KNaCdO2 [C2/m, No. 12] by MACE-MPA-0 (machine-learned potential) => formation energy -1.3 eV/atom
Cu2CdGeS2Se2 [Fmm2, No. 42] by PBEsol+D3 (remark: doubtful: it includes the strain energy of another functional's geometry) => formation energy -0.4 eV/atom
MoZr2TiN4 [Pmm2, No. 25] by DFT (r2SCAN) => formation energy -1.5 eV/atom
Ti2MoC [C2/m, No. 12] by MACE-MPA-0 (machine-learned potential) => formation energy -0.4 eV/atom
HfTaNb2Ge2 [I4mm, No. 107] by r2SCAN+SOC => formation energy -0.5 eV/atom
LaCu2Zn3 [P6/mmm, No. 191] by rev-vdW-DF2 (remark: doubtful: it includes the strain energy of another functional's geometry) => formation energy -0.3 eV/atom
ScZn3GaS6 [R3m, No. 160] by MACE-MPA-0 (machine-learned potential) => formation energy -1.0 eV/atom
ZrNiGe [P63mc, No. 186] by DFT (r2SCAN) => formation energy -0.8 eV/atom